[DFT (PBEsol)] GaAl7P8 [P3m1], neutral Al-on-P antisite (site 3 of 8), 48-atom cell, from the pure elements (remark: doubtful): ΔEf = 4.29 eV
[DFT (PBEsol)] PdCu4Sb [F-43m], neutral Sb-on-Cu antisite, 24-atom cell, from the pure elements: ΔEf = 0.38 eV
[r2SCAN meta-GGA] orthorhombic Cu₂Ge₃Sr₃ [Cmcm, #63], V_Sr[0] center (9-fold site), pure-element reservoirs, 32-atom supercell: ΔEf = 2.65 eV
[r2SCAN meta-GGA] tetragonal Al₈Mn₄Sc [I4/mmm, #139], V_Mn[0] center, pure-element reservoirs, 26-atom supercell (remark: doubtful: a missing or small moment may come from starting with too little spin, or none): ΔEf = 1.63 eV
[PET-MAD-S 1.6 (machine-learned potential)] hexagonal SSn₃Zr₅ [P6₃/mcm, #193], Snᵢ[0] center, pure-element reservoirs, 36-atom supercell: ΔEf = 5.21 eV
[DFT (PBEsol)] hexagonal B₂Nb₄PSn [P-6m2, #187], Snᵢ[0] center, pure-element reservoirs, 32-atom supercell: ΔEf = 7.12 eV
[r2SCAN+SOC] HfPd14Al [P4/mmm], neutral Pd vacancy (site 2 of 5), 32-atom cell, from the pure elements: ΔEf = 1.15 eV
[BLYP] orthorhombic Mo₂Si₄TaTi [Pmm2, #25], Mo_Ti[0] center, pure-element reservoirs, 32-atom supercell (remark: doubtful: it includes the strain energy of another functional's geometry): ΔEf = 0.93 eV
[DFT (PBEsol)] orthorhombic HfNi₂Si₂Ti [Pmn2₁, #31], V_Ni[0] center (12-fold site), pure-element reservoirs, 24-atom supercell: ΔEf = 2.52 eV
[DFT (PBEsol)] trigonal Ge₂PdY₃Zn₃ [P31m, #157], Zn_Ge[0] center, pure-element reservoirs, 54-atom supercell: ΔEf = 1.42 eV
[HSE06+D3(BJ)] trigonal Ga₈S₂Se₅Te [P3m1, #156], V_S[0] center (site 2 of 2), pure-element reservoirs, 48-atom supercell (remark: doubtful: it includes the strain energy of another functional's geometry): ΔEf = 3.99 eV
[TM] Ag5SnSe6 [C2/m], neutral Se-on-Ag antisite (site 3 of 3), 36-atom cell, from the pure elements (remark: doubtful: it includes the strain energy of another functional's geometry): ΔEf = 0.28 eV
[AM05] rhombohedral InPbRh₃S₂ [R-3m, #166], V_Pb[0] center, pure-element reservoirs, 28-atom supercell (remark: doubtful: it includes the strain energy of another functional's geometry): ΔEf = 2.89 eV
[r2SCAN+D3(BJ)-ATM+SOC] hexagonal Al₃Ca₂Rh [P6₃/mmc, #194], Al_Rh[0] center, pure-element reservoirs, 36-atom supercell: ΔEf = 1.36 eV
[PET-OMat-S (machine-learned potential)] Sr2TaNbO6 [P4/mmm], neutral Nb-on-Ta antisite, 40-atom cell, from the pure elements: ΔEf = 0.54 eV
[r2SCAN meta-GGA] In2Ga4P3Sb3 [P3m1], neutral P vacancy (next to 1 Ga and 3 In), 48-atom cell, from the pure elements: ΔEf = 2.75 eV
[r2SCAN+rVV10] CdHg2S2Se [C2], neutral Se vacancy, 24-atom cell, from the pure elements (remark: doubtful: it includes the strain energy of another functional's geometry): ΔEf = 1.34 eV
[DFT (PBEsol)] orthorhombic Al₄Au₃La₂Si₂ [Cmmm, #65], Bᵢ[0] center, pure-element reservoirs, 33-atom supercell: ΔEf = 1.69 eV
[PET-OMat-S+D3(BJ) (machine-learned potential)] monoclinic GaIn₅N₆ [P2, #3], V_N[0] center (next to 4 In), pure-element reservoirs, 24-atom supercell: ΔEf = 1.19 eV
[DFT (PBEsol)] Ti3Nb2Al2C3 [R-3m], neutral Nb-on-Al antisite, 40-atom cell, from the pure elements: ΔEf = 1.71 eV
[HSE06 hybrid DFT] RuPtNiAl3 [P4mm], neutral Pt vacancy, 24-atom cell, from the pure elements (remark: doubtful: it includes the strain energy of another functional's geometry): ΔEf = 2.44 eV
[DFT-LDA] Cs2PtCl2Br2 [Pmm2], neutral Pt-on-Br antisite, 28-atom cell, from the pure elements (remark: doubtful: it includes the strain energy of another functional's geometry): ΔEf = 5.76 eV
[DFT (PBEsol)] monoclinic GeSi₆Sn₅ [Cm, #8], Si_Sn[0] center (site 4 of 5), pure-element reservoirs, 36-atom supercell: ΔEf = -0.17 eV
[DFT-LDA] tetragonal Ca₂CuGe₃Zn₄ [P-4m2, #115], Cuᵢ[0] center, pure-element reservoirs, 30-atom supercell (remark: doubtful: it includes the strain energy of another functional's geometry): ΔEf = 0.70 eV